Calculated properties

AgRbSe [No. 194] was studied in PET-MAD-S 1.6 (machine-learned potential), where its elastic constant C44 equals 14.03 GPa, its Poisson's ratio (Hill average) equals 0.263, its longitudinal speed of sound in a polycrystal equals 3.292 km/s, its transverse speed of sound in a polycrystal equals 1.867 km/s and its elastic Debye temperature equals 199.4 K.

Within PBEsol, CuGeNb2 [No. 123] (remark: without LO-TO splitting) is found to have a highest zone-center phonon frequency of 277 cm-1.

Within LDA, InN2Sc [No. 51] is found to have a volume of 13.7 Å³/atom.

InAl4GaN6 [Cm] was studied in r²SCAN+D3(BJ), where its mean electronic relative permittivity equals 4.787 and its long-wavelength refractive index (mean over directions) equals 2.188.

Within PET-OMAD-S (machine-learned potential), Al3AsGaPSb2 [No. 38] is found to have a volume of 25.1 Å³/atom.

HgMgS2 [No. 31] was studied in LDA, where its formation energy equals -0.85 eV/atom.

Within TASK, LiLuS2 [No. 164] is found to have a mean electron effective mass of 0.57 m_e.

Al2BaO4 [No. 40] ((001) biaxial strain, ε = -1%) was studied in MACE-MPA-0 (machine-learned potential), where its energy relative to the unstrained cell equals 1.764 meV/atom and its mean in-plane stress, positive in tension equals -1.864 GPa.

Within HSE06, Al2CaTe4 [No. 97] is found to have a computed band gap of 2.08 eV.

Within optB86b-vdW, AlPtZn2 [No. 59] is found to have a formation energy of -0.46 eV/atom.

Within TM, HfZr3O [Pm-3m] is found to have a volume of 18.5 Å³/atom.

AlCsSSe [No. 40] was studied in LDA, where its computed smallest direct gap equals 3.061 eV.

B2CaPt6 [No. 191] was studied in optB86b-vdW, where its density of states within about 0.2 eV of the Fermi level equals 0.292 states/eV per atom.

O4Rb4Rh [No. 12] was studied in HSE06 (remark: without LO-TO splitting), where its highest zone-center phonon frequency equals 674 cm-1.

Within PBEsol, NaGaSTe [Cc] is found to have a lowest optical phonon at the zone centre (negative if imaginary) of 36.88 cm⁻¹, a mean electronic relative permittivity of 6.027 and a long-wavelength refractive index (mean over directions) of 2.455.

Within PET-OMAD-S (machine-learned potential), CaCdO7V2 [No. 5] is found to have a bulk modulus of 82 GPa.

InLiS2 [No. 156] was studied in HSE06, where its formation energy equals -0.98 eV/atom.

Within r²SCAN+D3(BJ)-ATM, N2Nb2OS [No. 2] is found to have a computed band gap of 0.59 eV.

Within HSE06, BeCd4MgSe5Te [No. 8] is found to have a density of 5.080 g/cm³, a mean distance to the nearest neighbour of 2.511 Å, a lattice constant a of 15.88 Å, a lattice constant b of 4.230 Å, a lattice constant c of 10.16 Å and a β of the conventional cell of 105.7 °.

CSi2 [No. 12] was studied in r²SCAN, where its density equals 2.837 g/cm³, its mean distance to the nearest neighbour equals 1.822 Å, its lattice constant a equals 11.21 Å, its lattice constant b equals 3.260 Å, its lattice constant c equals 4.837 Å and its β of the conventional cell equals 115.5 °.

Al2Co3Si [No. 123] was studied in r²SCAN, where its density of states within about 0.2 eV of the Fermi level equals 0.324 states/eV per atom, its spin polarisation near the Fermi level equals 57.12 % and its largest spin moment on one atom equals 0.683 μB.

Within SevenNet-0 (machine-learned potential), C3Nb5Ti [No. 157] (remark: doubtful: the cell and its end members may not have kept one structure) is found to have an energy of mixing from Nb2C and Ti2C in the P-3m1 structure of -11.02 meV/atom.

AuNiPt8 [No. 83] was studied in HSE06, where its computed band gap equals 0.00 eV.

WAs2 [C2/m] (+1% biaxial strain in the (001) plane) was studied in r²SCAN, where its volume equals 17.2 Å³/atom.